Computed values

According to r²SCAN, He trapped at a vacancy of Al in Ni2Al3 [P-3m1] (the lowest of the inequivalent Al sites, He next to 5 Ni and 3 Al) has a minimum He-Ni distance of 2.19 angstrom, a minimum He-Al distance of 2.60 angstrom and a He offset from the closest perfect-lattice Al position (a vacancy) of 0.40 angstrom.